Simulation summary

At the HSE06 level, the (111) surface of Ni3O4 (Cmmm) (ending in O over O and 2 Ni, from the bulk band edges) shows a VBM depth below vacuum of 7.35 eV.
According to r²SCAN+rVV10, the (010) face of Hg$_2$MgTe$_3$ (#36) (top layer Hg2MgTe3, then Hg2MgTe3, from the bulk band edges) has a VBM depth below vacuum of 5.42 eV.
At the HSE06 level, the (100) face of Cs$_2$MoS$_4$ (#62) (top layer CsS, then CsS$_2$, from the bulk band edges) shows a VBM depth below vacuum of 5.63 eV.
At the HSE06 level, the (010) face of Ga$_2$O$_7$Si$_2$ (#14) (top layer 2 O, then Ga, from the bulk band edges) shows a VBM depth below vacuum of 9.19 eV.
At the r2SCAN level, the (010) face of AsCdGeP (#9) (top layer P, then Ge, from the bulk band edges) shows a VBM depth below vacuum of 5.15 eV.
According to r2SCAN, the (010) face of orthorhombic O$_3$PbSr (top layer SrO, then O, from the bulk band edges) has a VBM depth below vacuum of 4.58 eV.
At the r²SCAN+rVV10 level, the (110) face of Al$_2$Cu$_2$STe$_3$ (#5) (top layer Te, then Al, from the bulk band edges) shows a VBM depth below vacuum of 5.33 eV.
According to HSE06, the (001) surface of BiMnO(AsO4) (P-1) (ending in half a plane of O over Mn, from the bulk band edges) has a VBM depth below vacuum of 6.72 eV.
According to r2SCAN, the (100) surface of Cu3AsS4 (Pmn21) (ending in Cu2S2 over CuAsS2, from the bulk band edges) has a VBM depth below vacuum of 5.73 eV.
At the HSE06 level, the (112) face of BaTe$_2$ (#140) (top layer a half layer of Ba$_2$Te$_2$, then Te, from the bulk band edges) shows a VBM depth below vacuum of 3.97 eV.
At the r2SCAN level, the (110) face of Ge$_3$O$_4$ (#135) (top layer Ge, then O, from the bulk band edges) shows a VBM depth below vacuum of 4.90 eV.
At the r2SCAN level, the (01$\bar{1}$) face of γ-CuMoO$_4$ (#2) (top layer 3 O, then 3 Mo, from the bulk band edges) shows a VBM depth below vacuum of 7.56 eV.
At the r2SCAN level, the (01-15) surface of Sr3V2O8 (R-3m) (ending in O over 2 O, from the bulk band edges) shows a VBM depth below vacuum of 7.09 eV.
At the HSE06 level, the (0001) face of La$_3$O$_6$Sn (#148) (top layer a half layer of Sn, then 3 O, from the bulk band edges) shows a VBM depth below vacuum of 4.29 eV.
According to r2SCAN, the (31$\bar{4}$2) face of B$_6$HfO$_{18}$Sr$_7$ (#148) (top layer 2 O, then O and BO, from the bulk band edges) has a VBM depth below vacuum of 5.83 eV.
At the r2SCAN level, the (101) surface of Li4UO5 (I4/m) (ending in Li over O, from the bulk band edges) shows a VBM depth below vacuum of 5.25 eV.